Computed values

the reaction SiF2* → SiF* + F* on Ni/Si-terminated NiSi(010) (axes b < a < c); harmonic transition-state theory on rev-vdW-DF2 (remark: this method missed its lab check on barriers); log10 of the forward rate constant in s⁻¹ at 200 °C 10.3; log10 of the forward rate constant in s⁻¹ at 300 °C 10.7; log10 of the forward rate constant in s⁻¹ at 400 °C 10.9; log10 of the site-normalized backward rate constant in s⁻¹ at unit coverages, 300 °C 7.0; log10 of the reactive uptake coefficient per gas-surface collision at T = 300 °C 0.0
the reaction RuH2(PF3)* → RuH2* + PF3* on Ru(0001); harmonic transition-state theory on r²SCAN+rVV10//rev-vdW-DF2 (remark: the same calculation in rev-vdW-DF2 missed its lab check on barriers; an earlier saddle may be higher); log10 of the forward rate constant in s⁻¹ at 200 °C 10.9; log10 of the forward rate constant in s⁻¹ at 300 °C 11.2; log10 of the forward rate constant in s⁻¹ at 400 °C 11.3; log10 of the site-normalized backward rate constant in s⁻¹ at unit coverages, 300 °C 7.3
the reaction HCOOH* → HCO* + OH* on Ir(111) precovered with 11.6 F per nm², 1.03 nm² cell; harmonic transition-state theory on RPBE//rev-vdW-DF2; log10 of the forward rate constant in s⁻¹ at 200 °C 1.8; log10 of the forward rate constant in s⁻¹ at 300 °C 3.6; log10 of the forward rate constant in s⁻¹ at 400 °C 4.9; log10 of the site-normalized backward rate constant in s⁻¹ at unit coverages, 300 °C 9.3
formation of MoNF3* and HF* from MoNF4* and H* on the (001) facet of β-Mo2N terminated by both molybdenum and nitrogen; harmonic transition-state theory on optB88-vdW//rev-vdW-DF2 (remark: the same calculation in rev-vdW-DF2 missed its lab check on barriers); 200 °C forward rate constant per site at unit coverages, log10(k/s⁻¹) -3.0; 300 °C forward rate constant per site at unit coverages, log10(k/s⁻¹) 0.0; 400 °C forward rate constant per site at unit coverages, log10(k/s⁻¹) 2.1; log10 of the site-normalized backward rate constant in s⁻¹ at unit coverages, 300 °C 7.8
MoF* + H* -> Mo* + HF* on molybdenum(110); harmonic transition-state theory on optB88-vdW//rev-vdW-DF2 (remark: the same calculation in rev-vdW-DF2 missed its lab check on barriers; the saddle is only one stage's, and another may be higher; DFT didn't follow the whole path); 200 °C forward rate constant per site at unit coverages, log10(k/s⁻¹) -7.0; 300 °C forward rate constant per site at unit coverages, log10(k/s⁻¹) -3.3; 400 °C forward rate constant per site at unit coverages, log10(k/s⁻¹) -0.8; log10 of the site-normalized backward rate constant in s⁻¹ at unit coverages, 300 °C 12.4
the reaction CH3CCCCH2* → CH2CCCCH2* + H* on Co/Si-terminated CoSi2(110); harmonic transition-state theory on r²SCAN+rVV10//rev-vdW-DF2 (remark: the same calculation in rev-vdW-DF2 missed its lab check on barriers); log10 of the forward rate constant in s⁻¹ at 200 °C 6.0; log10 of the forward rate constant in s⁻¹ at 300 °C 7.2; log10 of the forward rate constant in s⁻¹ at 400 °C 8.0; log10 of the site-normalized backward rate constant in s⁻¹ at unit coverages, 300 °C 9.2
Al(CH3)2Cl_ads → Al(CH3)2_ads + Cl_ads on aluminum-terminated RuAl(100); harmonic transition-state theory on RPBE//rev-vdW-DF2; log10 of the forward rate constant in s⁻¹ at 200 °C 8.2; log10 of the forward rate constant in s⁻¹ at 300 °C 9.1; log10 of the forward rate constant in s⁻¹ at 400 °C 9.7; log10 of the site-normalized backward rate constant in s⁻¹ at unit coverages, 300 °C 11.1; log10 of the reactive uptake coefficient per gas-surface collision at T = 300 °C -2.3
Al(CH3)I_ads → Al(CH3)_ads + I_ads on aluminum-terminated Al3Ta(110); harmonic transition-state theory on rev-vdW-DF2 (remark: this method missed its lab check on barriers; the saddle has no imaginary mode on a rigid slab); log10 of the forward rate constant in s⁻¹ at 200 °C 9.3; log10 of the forward rate constant in s⁻¹ at 300 °C 9.9; log10 of the forward rate constant in s⁻¹ at 400 °C 10.3; log10 of the site-normalized backward rate constant in s⁻¹ at unit coverages, 300 °C 12.2
MoBr_ads → Mo_ads + Br_ads on Mo3Si(110), Si-terminated; harmonic transition-state theory on rev-vdW-DF2 (remark: this method missed its lab check on barriers); log10 of the forward rate constant in s⁻¹ at 200 °C 3.4; log10 of the forward rate constant in s⁻¹ at 300 °C 5.0; log10 of the forward rate constant in s⁻¹ at 400 °C 6.1; log10 of the site-normalized backward rate constant in s⁻¹ at unit coverages, 300 °C 12.4
CHNH2(a) → CNH2(a) + H(a) on the Al-terminated (001) face of θ-CuAl2; harmonic transition-state theory on RPBE//rev-vdW-DF2; log10 of the forward rate constant in s⁻¹ at 200 °C -2.1; log10 of the forward rate constant in s⁻¹ at 300 °C 0.8; log10 of the forward rate constant in s⁻¹ at 400 °C 2.8; log10 of the site-normalized backward rate constant in s⁻¹ at unit coverages, 300 °C 10.1
reaction (Cp)* → cyclo[CCHCHCHCH]* + H* on Si-terminated C49-TiSi2(021) (axes a < c < b); harmonic transition-state theory on optB88-vdW//rev-vdW-DF2 (remark: the same calculation in rev-vdW-DF2 missed its lab check on barriers); log10 of the forward rate constant in s⁻¹ at 200 °C 5.3; log10 of the forward rate constant in s⁻¹ at 300 °C 6.7; log10 of the forward rate constant in s⁻¹ at 400 °C 7.7; log10 of the site-normalized backward rate constant in s⁻¹ at unit coverages, 300 °C 4.9
CH3N(C)CH* dissociation into CH3NCH* and C* on Rh(111); harmonic transition-state theory on RPBE//rev-vdW-DF2; log10 of the forward rate constant in s⁻¹ at 200 °C 3.1; log10 of the forward rate constant in s⁻¹ at 300 °C 4.8; log10 of the forward rate constant in s⁻¹ at 400 °C 6.0; log10 of the site-normalized backward rate constant in s⁻¹ at unit coverages, 300 °C 2.4